First-principles data

According to r2SCAN+rVV10, AgBr₃Rb₂ [Pnma, No. 62] has an electron density of states mass of 0.37 m_e, an effective density of conduction states at 300 K of 5.7e+18 per cm³, a distance to the next conduction band of 0.36 eV, a hole mass of 8.3 m_e, a hole density of states mass of 9.0 m_e and an effective density of valence states at 300 K of 6.8e+20 per cm³.
According to r2SCAN+rVV10, Ba₆I₃P₂Rh [C2/m, No. 12] has an electron density of states mass of 1.8 m_e, an effective density of conduction states at 300 K of 6.2e+19 per cm³, a distance to the next conduction band of 0.24 eV, a hole mass of 6.4 m_e, a hole density of states mass of 8.9 m_e and an effective density of valence states at 300 K of 6.7e+20 per cm³.